formula; symmetry; system; method; CBM depth below vacuum [eV]
BaN6(010); P21/m; film thickness 10.8 Å; DFT-LDA; 1.76
AgCuIn2Se4; I-42m; (100) surface, 5.9 Å film; HLE16; 5.95